PET-MAD-S 1.6 (machine-learned potential) run on KClF2 (R-3m) (remark: without LO-TO splitting) finished: top zone-centre optical mode = 480 cm⁻¹
DFT-PBE run on Cd1 Na1 P1 (P6₃mc) (remark: without LO-TO splitting) finished: top zone-centre optical mode = 273 cm⁻¹